First-principles data

amorphous aluminum hafnium oxynitride (Al0.55Hf0.45O0.827N0.599) | r2SCAN+rVV10 (remark: a learned potential made the glass) | electronic dielectric constant 4.63 | static dielectric constant 17.5
a-Hf0.48Sr0.22Al0.2Ba0.1Ox | r2SCAN+rVV10 (remark: a learned potential made the glass) | electronic dielectric constant 3.55 | static dielectric constant 15.0
a-Al0.47Hf0.39Si0.14Ox | r2SCAN+rVV10 (remark: a learned potential made the glass) | electronic dielectric constant 3.44 | static dielectric constant 12.5
a-Se0.47S0.22Ge0.19Te0.12 | r2SCAN+rVV10 (remark: a learned potential made the glass) | electronic dielectric constant 6.43 | static dielectric constant 8.40
amorphous Ge39Se54Te7 | r2SCAN+rVV10 (remark: a learned potential made the glass) | electronic dielectric constant 8.10 | static dielectric constant 13.3
a-SiCNH (atomic ratio Si:C:N:H = 46:25:19:10, density 2.580 g/cm³) | r2SCAN+rVV10 (remark: a learned potential made the glass) | electronic dielectric constant 6.57 | static dielectric constant 12.1
a-La0.64Sr0.36Ox | r2SCAN+rVV10 (remark: a learned potential made the glass) | electronic dielectric constant 3.89 | static dielectric constant 20.6
amorphous Hf48Y35Al11Ti6 oxide | r2SCAN+rVV10 (remark: a learned potential made the glass) | electronic dielectric constant 4.14 | static dielectric constant 19.8
a-Si0.88K0.12Ox | r2SCAN+rVV10 (remark: a learned potential made the glass; the cells have voids) | electronic dielectric constant 2.13 | static dielectric constant 4.72
a-Ca0.38B0.37Si0.25Ox | r2SCAN+rVV10 (remark: a learned potential made the glass) | electronic dielectric constant 2.60 | static dielectric constant 7.15
amorphous Ti80Bi20 oxide | r2SCAN+rVV10 (remark: a learned potential made the glass) | electronic dielectric constant 5.64 | static dielectric constant 34.8
amorphous silicon calcium oxynitride (Si0.66Ca0.34O1.087N0.382) | r2SCAN+rVV10 (remark: a learned potential made the glass) | electronic dielectric constant 2.97 | static dielectric constant 9.50
a-Al0.39Ta0.36Ti0.25Ox | r2SCAN+rVV10 (remark: a learned potential made the glass) | electronic dielectric constant 4.01 | static dielectric constant 15.7
non-crystalline aluminum silicon oxynitride (Si/(Al+Si) = 0.35, N/(N+O) = 0.48) | r2SCAN+rVV10 (remark: a learned potential made the glass) | electronic dielectric constant 3.41 | static dielectric constant 9.55
amorphous Al56Si23Ca21 oxide | r2SCAN+rVV10 (remark: a learned potential made the glass) | electronic dielectric constant 2.63 | static dielectric constant 7.78
amorphous silicon aluminum oxynitride (Si0.55Al0.45O1.06N0.476) | r2SCAN+rVV10 (remark: a learned potential made the glass) | electronic dielectric constant 3.09 | static dielectric constant 7.64
a-Hf0.59Ti0.29Y0.12Ox | r2SCAN+rVV10 (remark: a learned potential made the glass) | electronic dielectric constant 4.73 | static dielectric constant 20.9
a-Si0.63Ge0.26Nb0.11Ox | r2SCAN+rVV10 (remark: a learned potential made the glass) | electronic dielectric constant 2.44 | static dielectric constant 4.92
amorphous zirconium lanthanum oxynitride (Zr0.82La0.18O0.916N0.663) | r2SCAN+rVV10 (remark: a learned potential made the glass) | electronic dielectric constant 6.04 | static dielectric constant 28.7
a-Si0.55K0.23Mg0.22Ox | r2SCAN+rVV10 (remark: a learned potential made the glass) | electronic dielectric constant 2.30 | static dielectric constant 6.39
a-TaNbOx (Ta:Nb = 60:40) | r2SCAN+rVV10 (remark: a learned potential made the glass) | electronic dielectric constant 4.34 | static dielectric constant 21.8
amorphous Si51B36Y13 oxide | r2SCAN+rVV10 (remark: a learned potential made the glass) | electronic dielectric constant 2.33 | static dielectric constant 5.15
a-Si0.79Mg0.13Al0.08Ox | r2SCAN+rVV10 (remark: a learned potential made the glass) | electronic dielectric constant 2.34 | static dielectric constant 4.93
amorphous silicon zirconium oxynitride (Si0.95Zr0.05O0.633N0.911) | r2SCAN+rVV10 (remark: a learned potential made the glass) | electronic dielectric constant 3.40 | static dielectric constant 7.22
amorphous Si62Ca38 oxynitride with 22% N | r2SCAN+rVV10 (remark: a learned potential made the glass) | electronic dielectric constant 2.85 | static dielectric constant 8.48
amorphous indium zinc tin oxide (Zn/(In+Zn+Sn) = 0.36, Sn/(In+Zn+Sn) = 0.25) | r2SCAN+rVV10 (remark: a learned potential made the glass) | electronic dielectric constant 4.45 | static dielectric constant 16.5
amorphous Zr35Al27Ti21Si17 oxide | r2SCAN+rVV10 (remark: a learned potential made the glass) | electronic dielectric constant 3.86 | static dielectric constant 15.1
a-S0.38Ge0.32Te0.3 | r2SCAN+rVV10 (remark: a learned potential made the glass) | electronic dielectric constant 8.48 | static dielectric constant 13.9
a-Ta0.51Al0.49Ox | r2SCAN+rVV10 (remark: a learned potential made the glass) | electronic dielectric constant 3.48 | static dielectric constant 12.1
amorphous Y76Zr17Si7 oxide | r2SCAN+rVV10 (remark: a learned potential made the glass) | electronic dielectric constant 3.99 | static dielectric constant 18.9
a-Si0.67Li0.33Ox | r2SCAN+rVV10 (remark: a learned potential made the glass) | electronic dielectric constant 2.33 | static dielectric constant 5.43
a-SiO2-Na2O (molar ratio 64.5:35.5) | r2SCAN+rVV10 (remark: a learned potential made the glass; the cells have voids) | electronic dielectric constant 2.22 | static dielectric constant 6.27